{"compound": "defect complex of an oxygen vacancy and an added hydrogen atom near the a-HfO2/a-InGaZnO4 heterointerface", "system": "1.1 angstroms inside the HfO2 (amorphous) from interface 1", "method": "HISS", "remark": "one site in one model; a metastable level in HSE06; the passivant doesn't stay bonded at the defect; includes a wider rearrangement of the stack; its depth differs with its charge; the same calculation in HSE06 missed its lab check", "transition level above valence band of amorphous InGaZnO4 (+2/+1) [eV]": 1.93}
{"compound": "oxygen vacancy near the a-Al2O3/a-InGaZnO4 interface", "system": "mixed Ga/In/Zn coordination (2/1/1), 6.6 Å inside a-InGaZnO4 from interface 2", "method": "TASK", "remark": "one site in one model; a metastable level in HSE06; the glass itself may hold the carrier; includes a wider rearrangement of the stack; not converged with the cell's size; a lower structure may be missing; the same calculation in HSE06 missed its lab check", "transition level above valence band of amorphous InGaZnO4 (+2/+1) [eV]": 2.42}
{"compound": "near-interfacial H_i defect in an a-SiO2/a-InGaZnO4 stack", "system": "z = 0.3 Å into a-SiO2 (z = 0 at interface 2), nearest bonded atoms 1 O at q = +1, 1 In and 1 Zn at q = -1", "method": "TASK", "remark": "one site in one model; a metastable level in HSE06; the H stays a proton, with its electrons on the stack's own atoms; a charge may be bound only by the small cell; the same calculation in HSE06 missed its lab check", "transition level above valence band of amorphous InGaZnO4 (0/-1) [eV]": 1.84}